Simulation summary

W₃Nb₂ [I4/mmm] by DFT-PBEsol -> near-Fermi-level density of states (DOS, window half-width ≈ 0.2 eV) 0.508 states/eV per atom, isotropic shear modulus μ (Hill approximation) 106.5 GPa, Hill Young's modulus EH 281.4 GPa, stiffness matrix element C11 441.4 GPa, stiffness matrix element C12 178.1 GPa, stiffness matrix element C13 172.2 GPa